Computed values

formula  space group  case  method  remark  result
Mg on Ti's site in amorphous TiSi  -  mean over sites  DFT-r2SCAN  a learned potential made the glass  QTAIM charge of Mg 1.58 e; Bader volume of Mg 5.7 Å3; Mg magmom 0.0 μ_B; distance from Mg to its nearest neighbor 2.65 Å
cubic Y2O3  Ia-3  Al on Y's site, on the 8a site with 6 O neighbours at a mean 2.28 Å  DFT-r2SCAN  this charge state isn't settled; may be far off, from a poor partition  Bader charge on Al for defect charge state q = -1 2.58 e
gaseous InCl2  -  name: indium dichloride  CCSD(T)//ωB97X-D3(BJ)  not checked against measurements  vertical ionization energy 9.09 eV; adiabatic IE 8.12 eV; vertical electron affinity 2.78 eV; adiabatic electron affinity 3.36 eV; vertical electron detachment energy of the anion 3.82 eV
half-reaction [Pd(OH)$_3$(H$_2$O)$_3$]⁺(aq) + 2 e⁻ → [Pd(OH)$_3$(H$_2$O)]⁻(aq) + 2 H$_2$O  -  -  DLPNO-CCSD(T)/CBS//B3LYP-D4 plus ωB97M-V/SMD solvation with no outer waters and a literature proton hydration energy  the same calculation in ωB97M-V/SMD missed its lab check; the method's mean absolute error on like measurements is 0.29 V  E°_red (vs. SHE) 1.14 V
monoclinic HfO2(010) between W(110) electrodes with 5.6 more O per nm²  -  W atom (bonded to 2 O at 2.06 to 2.43 Å and 8 W at 2.60 to 3.27 Å; in the electrode's outer plane) in a stack  PBEsol ΔSCF on r2SCAN geometries  atoms' shifts narrowly missed their lab check; one small model of the interface  W 4f7/2 binding energy relative to the Fermi level, calibrated to one measured line 31.12 eV; W 4f chemical shift from the mean binding energy in the electrode interior -0.02 eV; initial-state (IS) term of the W 4f core-level shift (CLS) with the mean line inside the electrode set to zero 0.11 eV; final-state contribution to the W 4f core-level shift relative to the mean line inside the electrode -0.13 eV
amorphous Ga-Zn oxide (Ga:Zn = 2:1)  -  Zn atom (bonded to 4 O at 1.95 to 2.08 Å), defect-free, quenched sample 1  LAK on r2SCAN geometries  such values missed their lab check; a learned potential made the glass  nuclear quadrupole coupling constant C_Q of ⁶⁷Zn -10.9 MHz
TiN (100), bare  -  bis(cyclopentadienyl)ruthenium adsorbed on a full inhibitor layer of bis(dimethylamino)dimethylsilane (bound by SiMe2(NMe2)2 → SiC4H12N* + C2H6N*; 1.1 per nm²), A = 1.78 nm², P = 10 Pa  transition-state theory on r2SCAN+rVV10  not checked against measurements; its electronic state is in doubt; with estimated vibrations  common logarithm of the fraction of sites occupied by the intact molecule at equilibrium at 250 °C, disregarding reactions -7.0
amorphous In-Ga-Zn-O (In:Ga:Zn = 2:1:2)  -  O atom (bonded to 1 In, 1 Ga and 1 Zn; 3.01 Å from the defect) at an O vacancy (charge 0; the missing O was bonded to 1 In, 1 Ga and 1 Zn; nearest metals Ga at 1.5 Å, Zn at 1.6 Å, In at 2.2 Å, Zn at 3.3 Å and Zn at 3.4 Å)  DFT-r2SCAN  such values missed their lab check; a learned potential made the glass  ¹⁷O quadrupole coupling constant (C_Q) 4.62 MHz; asymmetry η$_Q$ of the quadrupole coupling tensor 0.52